First-principles data

We ran r2SCAN on NdMn6Ge6 (No. 191) and found that its E_f is -0.24 eV per atom. We ran r2SCAN on Sc4Cu2In5 (P2/m) and found that its lightness (L*) is 77, its CIELAB a* is 0.00, its CIE b* is 5 and its C* (CIELAB color) is 5.